We ran r2SCAN on BaTi2VCo3Sb4 (R3m, rhombohedral) and found that its magnetic moment is 0.0 μB per atom.

When PbPt2O4 (P-1) is calculated with r2SCAN+rVV10, the bulk modulus is 117 GPa.

When monazite-type NdAsO4 is calculated with r2SCAN+rVV10, the density is 5.96 g/cm³ and the energy above competing phases is 14 meV/atom.

When Ca2CdBi2 (Cmc2_1, orthorhombic) is calculated with HSE06, the calculated least direct gap is 0.41 eV.

When Hg8Mo3O13 (P-1) is calculated with r2SCAN+rVV10, the formation energy is -1.2 eV per atom.

We ran r2SCAN on OsSi7 (R-3) and found that its bulk modulus is 141 GPa.

When ordered ZnGeAs0.5P1.5 (001) (C2, monoclinic) is calculated with r2SCAN, the surface energy is 0.9 J/m².

When Ca3Rh5In (P-3m1) is calculated with r2SCAN, the magnetic moment is 0.0 μB per atom.

We ran r2SCAN+rVV10 on SiOSe (I2_12_12_1, orthorhombic) and found that its magnetic moment is 0.0 μB per atom.

We ran HSE06+D3 on KLaSn3Te5 (R3m, rhombohedral) and found that its magnetic moment is 0.0 μB per atom.

When LaPt (010) (Cmcm, orthorhombic) (alternative termination) is calculated with r2SCAN, the surface energy is 0.9 J/m².

When Ca2AuBi (P2_1/m, monoclinic) (carriers: electrons, per-atom: 0.1) is calculated with r2SCAN, the superconducting temperature with 0.1 electrons per atom in r2SCAN is 0.3 K, the superconducting temperature by anisotropic theory with 0.1 electrons per atom in r2SCAN is 0.3 K, the electron-phonon coupling λ with 0.1 electrons per atom in r2SCAN is 0.38 and the logarithmic mean energy of the phonons that couple with 0.1 electrons per atom in r2SCAN is 8.0 meV.

When Ca3Sc2S5 (C2/m, monoclinic) is calculated with r2SCAN+rVV10, the formation energy is -2.3 eV per atom.

When CdZnGa3As3S2 (Cm, monoclinic) is calculated with r2SCAN, the volume is 23 Å³ per atom.

We ran r2SCAN, of the electrons alone, at long wavelengths on WO3 (P31m, trigonal) and found that its birefringence is 0.158 and its refractive index is 2.178. Measurements on WO3 (P21/c) find a size of the birefringence of 0.42 (single crystal, 298 K, maximum birefringence, modified Chaulnes method) and a refractive index of 2.5 (single crystal, 298 K, mean of principal indices, modified Chaulnes method).

We ran r2SCAN on Cs8ZnIn10 (P4/nnc, tetragonal) and found that its magnetic moment is 0.0 μB per atom.

When LiSrO (P4/nmm) (wavelength: 633, thickness: 10) is calculated with PBEsol, for the best-conducting or the mean polarisation, the energy of the lowest plasmon for the best-conducting or the mean polarisation is 1.92 eV.

We ran HSEsol on Mg2TaCu3As4 (P-42m, tetragonal) and found that its electronic permittivity is 8.99, its lowest optical vibration at Γ is 72 cm⁻¹ and its highest vibration at Γ, with the longitudinal shift is 316 cm⁻¹.

When Ni5Si2B (I4/mcm, tetragonal) is calculated with r2SCAN, the density is 7.46 g/cm³, the energy above competing phases is 24 meV/atom, the cohesive energy is 5.27 eV/atom and the states at Fermi level is 0.30 per eV per atom.

We ran r2SCAN+rVV10 on SrHf3S6 (C2/m, monoclinic) and found that its density is 5.71 g/cm³, its energy above competing phases is 6 meV/atom, its cohesive energy is 6.00 eV/atom and its states at Fermi level is 0.33 per eV per atom.

When CuAu-ordered In0.5Ga0.5P (P-4m2, tetragonal) is calculated with DD-r2SCANH with spin-orbit coupling, the excess of the least direct gap over the band gap by DD-r2SCANH is 0.00 eV.

We ran PBEsol on LiThRh2 (P4/mmm, tetragonal) and found that its density is 11.00 g/cm³, its energy above competing phases is -78 meV/atom and its states at Fermi level is 0.32 per eV per atom.

When CdSn4Te5 (P3m1, trigonal) is calculated with DD-RSH-CAM with spin-orbit coupling, the calculated excess of the least direct gap over the band gap by DD-RSH-CAM is 0.00 eV.

When NaBi3Se5 (C2/m, monoclinic) is calculated with r2SCAN+rVV10 (remark: without LO-TO splitting), the highest zone-center phonon is 242 cm⁻¹.